Q: What does ωB97M-V/C-PCM//B3LYP-D4 give for aqueous-phase Ge-O bond scission by H$_3$PO$_4$ in the SiGe oxide model cluster Ge(OH)F$_2$-OSiH$_3$ (3 additional explicit waters, etchant concentration 1 mol/L, associative mechanism, alternative to the lowest-energy path located) (remark: this method missed its lab check)?
A: The ΔG‡ at 25 °C (maximum rise in G from the reactants or any prior minimum) is 48.3 kJ/mol.

Task: estimate the HSE06 on r2SCAN geometries result for P63mc GaN containing 2.7×10²¹ cm⁻³ of Zr_Ga substitutional defects (6.25% of Ga sites) (periodic charge-neutral doping, pristine r2SCAN lattice constants, SOC not included) (remark: not checked against measurements; dopant states pin the Fermi level, so the carrier count is an estimate).
Answer: mean energy of the lowest Zr d minority-channel level in the conduction band above the VB edge 5.32 eV, bottom of the lowest minority-spin Zr d level in the conduction band, above the valence band edge 5.00 eV, top of the lowest spin-minority Zr d-derived band in the CB, measured from the VBM 5.52 eV, occupancy of the lowest Zr d level in the conduction band, minority spin 0.0 % and Zr-projected weight of the lowest spin-minority Zr d state in the conduction band 53 %

Task: estimate the rev-vdW-DF2 result for the reaction Al(acac)Cl2* → Al(acac)Cl* + Cl* on Al-terminated NiAl(100) (acac: acetylacetonate) (remark: this method missed its lab check; an adsorbate has partly split).
Answer: energy barrier for the surface reaction from the adsorbed initial state 0.07 eV

Q: What does r2SCAN+rVV10 give for the etch step CHF3(g) → CHF2 (on 1 As) + F (on 1 Ga) (CHF3 breaking its C-F bond) on clean GaAs(110) surface (lateral cell size: 1.35 nm²)?
A: The scissile F–C bond length in the transition structure is 1.93 Å and the lower-bound value of the transition structure's imaginary frequency is 533 cm⁻¹.

Task: estimate the rev-vdW-DF2 result for the band of the Al-N stretch of NH2 bonded to Al (2 modes per cell) at the reacting site after the step N-H* + Hf(NMe2)4 → N-Hf(NMe2)3* + HNMe2 on NH$_2$/H-terminated AlN(10$\bar{1}$0) (one NH$_2$ on each surface Al, one H on each surface N) (slab model with a cell area of 0.9 nm²) (remark: the product may have lower forms).
Answer: mean bond distance of the stretching bonds 1.841 Å

Q: What does HISS give for a normal Al-O bond near the interface of a-Al$_2$O$_3$ on a MoS$_2$ monolayer (2.1 Å into the amorphous Al2O3 from interface 1, total charge 0, reaction: Al-O + H2 → Al-H + H-O) (remark: one path at one site in one model; may include a change elsewhere in the stack; not checked against measurements)?
A: The E$_{IS}$ relative to neutral site + H$_2$(g) is 0.90 eV and the saddle-point energy relative to the neutral site and H$_2$ at infinite separation is 2.62 eV.

Task: estimate the rev-vdW-DF2 result for atomic O adsorbed on the Al-terminated (110) surface of D0₂₃ ZrAl$_3$ (periodic surface cell of 1.47 square nanometres).
Answer: Φ at 0.7 adsorbates per nm² 4.22 eV and mean net charge per adsorbate from Bader analysis, coverage 0.7 per nm² -1.65 e

Q: What does r2SCAN give for Mg on Ga's site next to interstitial F in wurtzite GaN in P63mc (charge 0, Cs symmetry, local vibrational mode: the 3rd highest of 6, mostly of atoms other than the defect's F and Mg) (remark: may lie within the host's longitudinal optical band)?
A: The ν$_{harm}$ is 750 cm⁻¹.

Q: What does r2SCAN+rVV10//rev-vdW-DF2 give for the reaction SiH3CH3* → CH3* + SiH3* on Si-terminated Mo3Si(110) precovered with 8.9 Cl per nm² (1.35 nm² cell) (remark: the same calculation in rev-vdW-DF2 missed its lab check on clean surfaces' barriers; the layer rearranges into a higher form than its reference, and a lower one may exist)?
A: The energy barrier for the surface reaction from the adsorbed initial state is 3.01 eV, the reverse activation energy relative to the separately adsorbed products is 1.38 eV and the apparent activation energy relative to the gas-phase reactant is 2.71 eV.

Task: estimate the rev-vdW-DF2//r2SCAN+rVV10 result for the reaction I(g) → I(surface) on I-covered 4H-SiC(11$\bar{2}$0) (bare starting surface, 7.5 I nm⁻²) (in-plane supercell area: 1.07 nm2) (remark: r2SCAN+rVV10 missed its lab check on metals).
Answer: avg. reaction energy, zero to current coverage -2.24 eV

Task: estimate the RPBE//rev-vdW-DF2 result for CoCl$_2$ adsorbed on the mixed aluminum/cobalt-terminated (110) face of CoAl already covered with 6.6 CH$_3$ species per square nanometer (periodic surface cell of 0.91 square nanometres) (remark: the same calculation in rev-vdW-DF2 missed its lab check on clean surfaces; the layer rearranges into a higher form than its reference, and a lower one may exist; it may split as it lands).
Answer: adsorption energy relative to that on the clean surface (positive = destabilized) 1.11 eV

Q: What does HSE06 give for a nearest-neighbor S$_{\mathrm{Si}}$–Pt$_{\mathrm{Si}}$ pair in diamond cubic Si in No. 227 (lowest formation energy configuration for each q) (remark: the spin is unsure)?
A: The relaxation volume in charge state 0 is -4.7 Å³, the rate of change of formation energy with (001) in-plane biaxial tensile strain at charge 0 is 36 meV/%, the strain derivative of the defect formation energy for uniaxial stress along [110] (tensile strain positive), charge state 0, minimum over defect orientations is -15 meV/% and the maximum ∂E$_{form}$/∂ε over orientations, uniaxial tension along [110] with lateral relaxation, charge state 0 is 49 meV/%.

Q: What does HSE06 on r2SCAN geometries give for a Ga atom (neighbours O at 1.88, 1.89 and 1.90 Å; nearest metal Ga at 3.03 Å; 2.27 Å from the defect) with the most spin in its sphere at an O vacancy holding one H (charge 0; as H on metal; the missing O was bonded to 3 Ga; nearest metals Ga at 1.9 Å, Ga at 2.1 Å, Ga at 2.3 Å, Ga at 3.1 Å and Ga at 3.1 Å) in amorphous Ga$_2$O$_3$ (remark: a learned potential made the glass; this form is never the stable one in HSE06)?
A: The s-projected atomic spin population (PAW sphere) is 0.191 electrons, the atomic p spin population (PAW sphere) is 0.097 electrons and the d-orbital spin population in the atom's PAW sphere is 0.011 electrons.

Task: estimate the optB86b-vdW on r2SCAN geometries result for Bi migration by the vacancy mechanism in NbN in P-6m2 (on N's site, paired with a vacancy of N) (remark: the same calculation in r2SCAN missed its lab check; an upper bound).
Answer: activation energy of diffusion at a fixed vacancy concentration 3.29 eV

Q: What does HSE06 give for a Si atom (bonded to 4 O at 1.58 to 1.73 Å; 2.6 Å from the defect's centre; 0.7 Å into the amorphous SiO2 from the interface) at an O vacancy (charge +2; 1.9 Å into the amorphous SiO2 from the interface) in a stack of monoclinic HfO$_2$(001)/amorphous SiO$_2$ stack (remark: one small model of the interface; includes a wider rearrangement of the stack)?
A: The IAO partial charge on Si in the ground state is 1.75 e.

Task: estimate the r2SCAN ΔSCF result for indium gallium oxide (amorphous, 2 In per 1 Ga) (undefected host, quenched structure no. 4) (remark: such values missed their lab check; a learned potential made the glass).
Answer: change in the mean O 1s − In 3d binding energy difference relative to crystalline In$_2$O$_3$ -0.06 eV and change in the average O 1s − Ga 2p binding energy difference relative to crystalline β-Ga$_2$O$_3$ -0.41 eV

Task: estimate the HSE06 result for a Ga-site vacancy close to the Al$_2$O$_3$/In$_{0.5}$Ga$_{0.5}$As(001) interface (As-terminated substrate) (2.4 Å into In$_{0.5}$Ga$_{0.5}$As from interface 2, lower As-terminated (001) In$_{0.5}$Ga$_{0.5}$As against Al$_2$O$_3$, site bonded to 4 As) (remark: one site in one model; one charge is only metastable; the defect moves or rebonds away from this site; not converged with the cell's size; this method missed its lab check; includes rebonding).
Answer: trap energy E$_T$ − E$_v$ in In$_{0.5}$Ga$_{0.5}$As band-edge reference, vertical transition -2 → -1 0.04 eV, reorganization energy in the final charge state, q = -2 → -1 1.44 eV and mass-weighted displacement ΔQ between charge states -1 and -2 26.6 amu^½ Å

Task: estimate the r2SCAN result for an In atom (bonded to 5 O; 3.40 Å from the defect) at interstitial H (charge -1; as a hydroxyl; nearest metals Ga at 2.5 Å, Ga at 2.6 Å, In at 2.9 Å, In at 3.1 Å and Ga at 3.3 Å) in indium gallium oxide (amorphous, 1 In per 2 Ga) (remark: not checked against measurements; a learned potential made the glass; it may ionize in a larger cell; metals trap two of the electrons, and in HSE06 such forms are almost never as stable as charge +1; without the cell's charged background, about 0.2 eV higher per unit of positive charge; with the core hole its sign may differ).
Answer: initial-state indium 1s core-electron binding energy minus its mean value in the film without defects 0.07 eV and ΔE$_B$(In 1s, initial state) with respect to the same site in the defect-free cell 0.12 eV

Task: estimate the LDA result for perovskite BaTiO3 with 2 Na for Ba and 2 Ta for Ti in 8 formula units (one quasi-random cell, stress-free, space group Cm, pseudocubic axes a ≤ b ≤ c, single domain at 0 K and fixed strain) (remark: the same calculation in r2SCAN+rVV10 missed its lab check; the cell is polar, so this may be a frozen ferroelectric's response).
Answer: lowest principal static dielectric constant 43.4, intermediate principal static relative permittivity 80.0 and largest principal zero-frequency dielectric constant 133

Task: estimate the r2SCAN ΔSCF on r2SCAN+rVV10 geometries result for an F atom (in F5W; bonded to W, and to Hf of the surface; F-W 1.98 Å, F-surface Hf 2.17 Å) of the adsorbed product of the step WF6 → WF5* + F* on clean m-HfO$_2$($\bar{1}$11) (θ = 0.76 nm⁻²) (remark: not checked against measurements; the product may have lower forms).
Answer: chemical shift ΔE$_b$ of the fluorine 1s binding energy relative to fluorine bonded to tungsten in WF$_6$ vapour -2.31 eV, initial-state contribution to the F 1s core-level shift relative to F bonded to W in gas-phase WF$_6$ -1.00 eV and F 1s BE shift due to final-state effects, referenced to F bound to W in WF$_6$ vapor -1.31 eV

Task: estimate the PBE0-D3(BJ)//ωB97X-D3(BJ) result for the gas-phase reaction CoCp(CO)2 + Si(OH)(OSiH3)3 → Co(OH)(CO)2 + Si(OSiH3)3(cyclo[CHCHCHCHCH]) (second reactant: a molecular model of a lone silanol; surface modeled: silica) (remark: not checked against measurements).
Answer: Δ$_r$H(298 K) 215.6 kJ/mol

Task: estimate the DD-PBE0 on HSE06 geometries result for In on Zr's site in monoclinic ZrO2 in P21/c (charge 0, spin 1/2, about C1 symmetry, nucleus: In with 6 O at 2.10 to 2.36 Å, part of the defect, 2.5 Å from the atom with the most spin) (remark: a lower, rearranged state exists; the isotropic part lacks core polarization).
Answer: ¹¹⁵In isotropic hyperfine constant -123 MHz and anisotropic ¹¹⁵In hyperfine interaction constant b (A∥ = a + 2b) 2.48 MHz

Q: What does ωB97M(2) with measured sublimation enthalpies and rev-vdW-DF2's formation energy of the solid give for the conversion of MoF$_6$(g) and 14/3 SiH$_3$Cl(g) into MoSi$_2$(s), 7/6 SiCl$_4$(g), 3/2 SiF$_4$(g) and 7 H$_2$(g) (remark: the same calculation in ωB97M-V missed its lab check)?
A: The reaction enthalpy at 298 K is -10.19 eV.

Task: estimate the DD-PBE0 on r2SCAN+rVV10 geometries result for the anatase polymorph of TiO$_2$ with 3 V and 1 Li incorporated substitutionally at Ti sites for every 16 formula units (lowest-energy configuration found, zero stress, space group P1) (remark: not checked against measurements).
Answer: computed electronic band gap 3.23 eV